{"formula": "gaseous WCl5(NHMe)", "case": "name: pentachloro(methylamido)tungsten", "xc": "ωB97X-D3(BJ)", "θ_max(Cl–W–N) [°]": 175}